First-principles data

According to r2SCAN+rVV10, potassium trichlorostannate (R3c, No. 161) has an E_hull of 26 meV/atom, a cohesive energy per atom of 3.31 eV per atom, a density ρ of 2.87 g cm⁻³ and a ΔHf (incl. SOC) of -1.638 eV per atom.
At the r2SCAN+rVV10 level, C₁₃H₁₄Cl₂CoN₂ (P2₁/m, No. 11) shows a magnetic moment per atom of 0.00 μB per atom.
At the r2SCAN+rVV10 level, Ta₉NbSeS₃ (P4mm, No. 99) shows a B0 of 108 GPa.
At the r2SCAN+rVV10 level, copper aluminum ditelluride (Pm, No. 6) shows an in-plane electron effective mass of 0.55 m_e, a density-of-states mass of conduction electrons of 0.67 m_e, an effective DOS Nc (T = 300 K) of 1.4e+19 per cm³, a CB1–CB2 separation of 0.45 eV, a mh* of 0.41 m_e and a hole mass mh along the layers of 0.33 m_e.